Relaxed structures from a DFT study of these cases:
- MoCl5 adsorbed on a full inhibitor layer of butanethiol (bound by BuSH + F* → C4H9S* + HF; 4.2 per nm²) on amorphous HfO2 with 6.7 F per nm²
- the reaction MoCl5 → MoCl4* + Cl* at a full inhibitor layer of butanethiol (bound by BuSH + F* → C4H9S* + HF; 4.2 per nm²) on amorphous HfO2 with 6.7 F per nm²
- the reaction [C4H9S]* + MoCl5 → Cl* + [C4H9S]MoCl4 at a full inhibitor layer of butanethiol (bound by BuSH + F* → C4H9S* + HF; 4.2 per nm²) on amorphous HfO2 with 6.7 F per nm²
- MoCl5 adsorbed on a full inhibitor layer of butanethiol (bound by BuSH + F* → C4H9S* + HF; 4.2 per nm²), less one molecule per cell, on amorphous HfO2 with 6.7 F per nm²
- the reaction [C4H9S]* + MoCl5 → Cl* + [C4H9S]MoCl4 at a full inhibitor layer of butanethiol (bound by BuSH + F* → C4H9S* + HF; 4.2 per nm²), less one molecule per cell, on amorphous HfO2 with 6.7 F per nm²
- the reaction MoCl5 → MoCl4* + Cl* at a full inhibitor layer of butanethiol (bound by BuSH + F* → C4H9S* + HF; 4.2 per nm²), less one molecule per cell, on amorphous HfO2 with 6.7 F per nm²

They can include metastable forms and reference structures, such as a clean host or a free molecule. Learned potentials proposed many of the starting structures, and made any amorphous part.

A slab (C12ClF4H33Hf28O55S3), relaxed in r2SCAN+rVV10 with the first 49 atoms held:
136
Lattice="11.0452 0 0 -0.3012 10.8186 0 0 0 30" pbc="T T F"
H 3.936 6.808 6
O 4.147 7.473 6.655
H 0.503 1.544 7.021
H 2.618 3.776 7.005
O 1.034 0.885 7.479
O 1.971 3.436 7.627
H 6.892 8.544 7.691
O 1.544 9.102 7.87
O 9.528 8.735 8.066
Hf 3.057 7.979 8.209
H 4.377 10.627 8.22
O 2.018 6.307 8.3
O 4.565 9.685 8.312
O 6.901 8.257 8.61
Hf -0.088 9.996 8.559
O 10.165 4.413 8.75
Hf 2.333 1.742 8.914
O 4.261 1.958 8.916
Hf 1.026 4.792 8.981
H 6.879 6.044 8.958
O 9.872 0.572 9.287
O 6.962 5.309 9.578
O 7.571 2.533 9.751
Hf 8.725 8.243 9.782
O 1.72 0.124 9.932
Hf 5.617 9.168 10.042
O 1.548 3.061 10.13
Hf 8.717 4.309 10.109
O 3.958 7.954 10.117
Hf 5.618 2.347 10.356
O 9.403 6.454 10.389
O 10.53 9.066 10.431
O 5.564 0.263 10.567
Hf 8.797 1.012 10.78
O 7.66 9.826 10.836
O 0.983 5.385 10.872
O 5.046 4.194 10.951
O 6.887 7.56 10.973
O 9.74 2.813 11.216
Hf 6.206 5.764 11.69
O 1.466 8.172 11.661
Hf 0.733 10.249 11.7
Hf -0.152 6.857 11.828
Hf 0.517 3.438 11.92
O 7.726 4.499 11.956
O 4.279 2.079 12.061
O 6.846 1.814 12.203
Hf 3.387 7.977 12.179
O 5.192 9.052 12.168
O 9.957 0.188 12.261
O 1 1.5 12.354
O 4.179 6.149 12.357
O 10.286 5.039 12.597
O 2.798 10.188 12.575
Hf 5.14 0.317 12.679
Hf 7.38 8.719 12.739
Hf 4.027 3.963 12.797
O 9.398 8.109 12.789
O 2.045 4.146 13.203
O 6.827 6.861 13.42
O 6.664 10.443 13.542
Hf 7.372 3.178 13.607
O 5.772 4.4 13.618
O 0.411 9.905 13.709
O 0.375 6.846 13.941
Hf 10.754 1.07 13.986
O -0.045 3.144 14.216
O 2.932 8.079 14.244
O 8.82 1.784 14.302
O 4.396 0.17 14.621
O 3.787 2.823 14.559
Hf 10.283 5.121 14.577
Hf 10.13 8.612 14.744
Hf 2.212 10.071 14.739
O 8.297 4.744 14.751
O 7.925 8.705 14.894
O 6.42 1.883 14.982
O 1.538 1.193 15.055
Hf 1.906 3.29 15.118
Hf 7.878 0.231 15.171
Hf 7.506 6.628 15.254
Hf 1.877 6.835 15.44
O 9.573 10.537 15.355
O 3.356 5.314 15.559
O 9.474 6.816 15.629
O 0.834 4.999 15.823
O 0.879 8.616 15.831
Hf 4.656 1.688 15.969
Cl 5.361 7.79 16.199
F 5.222 3.548 16.784
F 6.712 5.549 16.848
F 2.826 2.733 16.904
Hf 4.595 5.496 17.054
S 3.103 10.489 17.173
S 6.754 0.644 17.418
H 1.357 0.827 17.642
S 2.676 7.06 17.944
H 1.015 9.938 18.115
C 1.909 0.037 18.153
H 5.476 9.449 18.262
H 1.926 4.784 18.406
H 0.61 5.953 18.474
C 6.232 10.13 18.65
H 7.18 9.595 18.738
C 1.644 5.773 18.774
F 4.466 4.869 18.866
C 2.234 0.422 19.584
H 2.869 1.315 19.59
H 5.229 0.543 19.814
H 0.429 1.531 19.957
C 5.784 10.701 19.983
H 2.512 10.436 20.052
C 1.799 5.846 20.281
H 0.004 10.642 20.327
H 6.878 0.504 20.413
C 0.973 0.689 20.399
H 2.858 5.761 20.538
H 4.587 8.997 20.498
H 1.385 3.768 20.612
H 1.457 6.825 20.636
H -0.04 4.788 20.665
C 1.012 4.735 20.968
C 5.382 9.597 20.955
H 6.227 8.917 21.11
C 1.281 0.977 21.862
H 1.969 1.82 21.96
H 4.37 0.016 22.152
H 1.749 0.113 22.338
C 4.912 10.153 22.292
H 0.377 1.219 22.424
C 1.116 4.8 22.485
H 2.156 4.721 22.809
H 5.708 10.714 22.786
H 0.723 5.747 22.863
H 0.556 3.993 22.96
H 4.592 9.358 22.967
